We ran SevenNet-l3i5 (machine-learned potential) on TiWAl in I4mm (remark: doubtful: it relaxed to a cell whose proportions differ from the given one's by over 8%) and found that its cell volume per atom is 16 Å^3/atom. We ran r²SCAN on Mg5Se4Te in R3m (remark: without LO-TO splitting) and found that its maximum zone-center phonon frequency (no LO-TO splitting) is 332 cm-1. When Pd3SeS5 in P3m1 is calculated with rVV10, the lowest optical phonon frequency at Γ (imaginary shown as negative) is 37.61 cm-1. When IrPdTa6 in I4/mmm is calculated with GGA-PBEsol, the E_f is -0.2 eV/atom. When AlGaMn6N2 in Fm-3m is calculated with PET-OMat-S (machine-learned potential), the modulus of rigidity (Hill average) is 79.93 GPa, the isotropic Young's modulus in the Voigt–Reuss–Hill (VRH) scheme is 207.8 GPa, the elastic stiffness c11 is 302.5 GPa, the elastic stiffness c12 is 108.7 GPa, the elastic stiffness c44 is 70.25 GPa and the polycrystalline Poisson's ratio ν (Hill average) is 0.300. When paramontroseite vanadium dioxide ((010) plane strained biaxially by +1.2%) is calculated with optB86b-vdW+SOC, the net magnetic moment μ is 0.3 μB per atom. We ran r²SCAN+D3(BJ) on 1T-SnSe2 in P-3m1 (+2.25% uniaxial strain along [1-100], other dimensions held) and found that its ⟨d_NN⟩ is 2.715 Å, its shortest bond length from Sn to its first coordination sphere is 2.715 Å and its distance from Sn to its farthest first-shell neighbor is 2.744 Å. When B20 AlPt in P213 (under uniaxial strain of +3.6% in the [111] direction, other dimensions fixed) is calculated with HSE06, the lowest optical phonon frequency at Γ (imaginary shown as negative) is 83.27 cm-1. We ran GGA-PBEsol on Mo3V in Fm-3m (remark: doubtful: two programs disagree under PBEsol) and found that its electron-phonon coupling constant λ is 0.273. When eta-manganese(II) nitride ((001) plane strained biaxially by +3%) is calculated with r²SCAN, the cell volume per atom is 11 Å^3/atom. We ran HSE06 on Sc2SiTe in R-3m (+2% biaxial strain in the (10-10) plane) and found that its D(E) averaged from about 0.2 eV below to about 0.2 eV above E_F is 0.116 states/eV per atom, its ΔE vs. the undeformed cell is 7.659 meV/atom and its mean in-plane stress σ_∥ (positive = tensile) is 2.634 GPa. We ran HSE06 on Bi3In4SbSn4 in P-43m (remark: doubtful) and found that its D(E) averaged from about 0.4 eV below to about 0.4 eV above E_F is 0.390 states/eV per atom.